Formula, Space group, System, Method, Remark, Result
Ru2Si, "Pnma, orthorhombic", off-center C on Si's site, RPBE, not checked against measurements, "formation energy above that of the most favorable C site, at the Ru-rich extreme where the formation energy of a native defect falls to zero 0.16 eV; formation energy above that of the most favorable C site, at the Si-rich extreme where the formation energy of a native defect falls to zero 1.46 eV; formation energy above that of the most favorable C site, for chemical potentials at the middle of their allowed range 0.81 eV"
Hf2Si (dihafnium silicide), "I4/mcm, tetragonal", C atom occupying a Si lattice site, GGA-PBEsol, not checked against measurements, "formation energy above that of the most favorable C site, at the Hf-rich extreme where the formation energy of a native defect falls to zero 0.00 eV; formation energy above that of the most favorable C site, at the Si-rich extreme where the formation energy of a native defect falls to zero 2.11 eV; formation energy above that of the most favorable C site, for chemical potentials at the middle of their allowed range 0.09 eV"
CaAl4, "I4/mmm, tetragonal", interstitial C atom, GGA-PBEsol, not checked against measurements; may depend on the cell's size, "formation energy above that of the most favorable C site, at the Al-rich extreme where the formation energy of a native defect falls to zero 0.19 eV; formation energy above that of the most favorable C site, at the Ca-rich extreme where the formation energy of a native defect falls to zero 0.43 eV; formation energy above that of the most favorable C site, for chemical potentials at the middle of their allowed range 0.17 eV"
TiSi (titanium monosilicide), "Pnma, orthorhombic", interstitial C atom, GGA-PBEsol, not checked against measurements, "formation energy above that of the most favorable C site, at the Ti-rich extreme where the formation energy of a native defect falls to zero 1.75 eV; formation energy above that of the most favorable C site, at the Si-rich extreme where the formation energy of a native defect falls to zero 0.00 eV; formation energy above that of the most favorable C site, for chemical potentials at the middle of their allowed range 0.08 eV"